formula; space group; system; theory; remark; result
rutile germanium dioxide(110) surface; -; 15.7 Å film; revPBE+D3(BJ); -; electron affinity (EA) 6.1 eV
Pd1 Pt1 Si2(010) surface; #26; 12.1 Å film; rev-vdW-DF2; -; near-Fermi-level density of states (DOS, window half-width ≈ 0.2 eV) 0.475 states/eV per atom
NbC; P63/mmc; (10-10) surface, 12.8 Å film; PBE; -; near-Fermi-level density of states (DOS, window half-width ≈ 0.2 eV) 0.490 states/eV per atom
NiAs-type palladium antimonide(11-20) surface; -; 8.1 Å film; revPBE; -; electron work function 4.6 eV
Hg1 Te5 Zn4; #8; neutral mercury-on-tellurium antisite (site 1 of 5), 30-atom cell, from the pure elements; PBE; doubtful; defect formation energy 2.7 eV
Mo1 S1 Se3 Ti1; #156; phosphorus-on-selenium substitution (site 1 of 3), 1 in 12; PET-OMAD-S (machine-learned potential); doubtful: it includes the strain energy of another functional's geometry; ΔE_sub 1.6 eV
Ge2 Se1 Sn1 Te2; #8; neutral tellurium-site vacancy (site 2 of 2), 24-atom cell, from the pure elements; PBE; doubtful: it includes the strain energy of another functional's geometry; defect formation energy 2.1 eV
Fe1 H4 Mn1 O4; #10; -; HSE06; not the ground state; "computed max. energy gap near E_F 2.481 eV; computed electronic gap between occupied and empty levels 2.481 eV; maximum spin magnetic moment on a single atom 4.316 μ_B"
cubic perovskite cesium zinc trifluoride; -; -; PBEsol; -; "lattice parameter a 4.197 angstrom; theoretical density 5.732 g/cc; mean nearest-neighbour distance 2.273 angstrom; mean interatomic distance between zinc and its 6 nearest neighbouring atoms 2.099 angstrom"
Ge7 Si1; #156; neutral silicon-site vacancy, 32-atom cell, Ge-rich; PBEsol; -; defect formation energy 2.3 eV
bismuth disulfide; #12; -; PET-OMat-S (machine-learned potential); -; V/N 25 Å³/atom
C1 Mo1 N1 Ta1(11-20) surface; #156; 4.4 Å film; PBEsol; -; "mean nearest-neighbour distance 2.087 angstrom; film thickness measured between the outermost atomic centers 2.806 angstrom; min. internuclear distance 2.062 angstrom"
C1 N2 Nb1 Ti2; #156; selenium-on-carbon substitution, 1 in 4; PBEsol; -; near-Fermi-level density of states (DOS, window half-width ≈ 0.4 eV) 0.434 states/eV per atom
zinc germanium phosphide; #115; neutral germanium-site vacancy, 32-atom cell; PBEsol; -; "mean outward displacement of first-shell atoms from the defect site -0.257 angstrom; largest displacement of a host atom 0.279 angstrom"
Sn1 Ti3(001) surface; #63; 4.7 Å film; PBE; -; electron work function 4.2 eV
fluorite-type AuGa2(111) surface; -; 10.7 Å film; PBE; -; near-Fermi-level density of states (DOS, window half-width ≈ 0.2 eV) 0.471 states/eV per atom